Within DFT (r2SCAN), trigonal Al2Cd2Se5 (space group P-3m1) is found to have a CBM effective mass of 0.17 m₀.